DFT results

r2SCAN+rVV10 predicts that the CsCl-type RuAl(110) / one sheet of h-BN / CsCl-type RuAl(110) junction (listed from the bottom up, matched at 5:12:5 surface cells, strained by up to 1.4%, each crystal's close-packed rows turned from the last one's by 5° then 5°, taking the sheet's zigzag rows) (remark: an idealized interface; a layer is distorted or partly rebuilt) has an area-normalized net Bader charge of the bottom RuAl slab of 1.2 e/nm², a net Bader charge per area of the h-BN of -2.3 e/nm² and a Bader-partitioned net charge per unit area of the upper RuAl of 1.1 e/nm².